ωB97X-D3(BJ) gives the product complex of the gas-phase ligand exchange MoO2(acac)2 + SiH2I2 → MoO2(acac)I + SiH2IOC(CH3)(CHC(CH3)(O)) (singlet; acac: acetylacetonate) an entropy minus the summed entropies of the isolated reactants, all at 1 bar and 298 K of -191.7 J/(mol K) and a net charge of the first reactant fragment from Hirshfeld population analysis of 0.29 e.
rev-vdW-DF2//r2SCAN+rVV10 gives the etch step *InCl + Cl2(g) → *InCl-Cl + Cl (on 1 As), where Cl is shared with In (Cl2 splitting its Cl-Cl bond; once the site has reacted with 1 Cl2) on clean InAs(110) (1.57 nm² slab cell) (remark: not checked against measurements; a barrierless path may exist; a higher saddle may lie on the way; a lower path may exist; the saddle covers only a later part of the step; the saddle covers only part of the step) a reverse reaction barrier of 0.17 eV.
r²SCAN predicts that one impact of a neutral 35 eV Ar atom on Mo(110), with half a layer of O in threefold hollows (2×1) (incident along the normal, aimed at a point 0.1 Å from the highest Mo atom, on a line that passes 1.77 Å from O 1.1 Å above the top and 1.78 Å from O 1.1 Å above the top, slab at 0 K) (remark: not checked against measurements; one trajectory, not a mean) has a total-energy difference, final state (relaxed slab, departed species at rest) minus initial state (undisturbed slab, free projectile) of 0.43 eV.
r2SCAN on r2SCAN+rVV10 geometries predicts that a surface O atom (bonded to H and Ti, and to C of the adsorbate; donating an H bond to O; 0.3 Å above the adsorbate-free surface's top heavy atom) beside intact adsorbed butanal on OH-terminated anatase TiO2(001) (4.7 terminal OH nm⁻²) (adsorbed at a surface density of 0.78 × 10¹⁴ per cm²) (remark: the real surface's full reconstruction is left out; at best metastable, as a reacted form is lower; a bond of the surface opens) has a Bader effective charge of oxygen in the ground state of -1.22 e and an O Bader charge (core-hole state, incl. hole charge) of -0.77 e.
HSE06 on r2SCAN+rVV10 geometries gives polar orthorhombic (Pca21) HfO2 with Al on 3.12% of the cation sites and H on 1.56% of the anion sites (stress-free, one quasi-random Hf31AlO63H cell, uniform polarization reversal with the polar and spacer layers swapping roles) (remark: another path to the same state is lower) a calculated Eg (at the transition state) of 6.21 eV.
DD-r2SCAN gives the complex formed by a nitrogen-for-oxygen substitution and a tantalum-for-hafnium substitution in m-hafnia (O site in a shell of 4 Hf, mean radius 2.20 Å, charge states -1 and -2 with net moments of 1 μB and 2 μB respectively) (remark: the pair isn't bound at some charges; the host also self-traps holes; such values missed their lab check) a vertical photoluminescence energy for hole capture at charge -2 of 5.13 eV.
HISS gives an O-vacancy–2F complex near the interface of an amorphous HfO2 overlayer on monolayer MoS2 (d_int = 1.1 Å (in a-HfO2, from interface #1)) (remark: one site in one model; the defect moves or rebonds away from this site; a lower structure may be missing; not checked against measurements) a passivation reaction energy (negative if exothermic) exchanging atoms with F2 molecules at a Fermi level at mid-gap of monolayer MoS2 of -6.16 eV and a passivation reaction energy (negative if exothermic) from 2 HF, releasing H2 (Fermi level at mid-gap of monolayer MoS2) of -0.08 eV.
transition-state theory on rev-vdW-DF2//r2SCAN+rVV10 predicts that the reaction OH* → O* + H* (ligand's decomposition on a metal; following H2O → OH* + H) on bare Cu(111) surface (in-plane supercell area 0.88 nm²) (remark: not checked against measurements) has a log10 of the rate constant in s⁻¹ at 100 °C of -6.6, a log10 of the rate constant in s⁻¹ at 200 °C of -2.5, a log10 of the rate constant in s⁻¹ at 300 °C of 0.2 and a log10 of the rate constant in s⁻¹ at 400 °C of 2.1.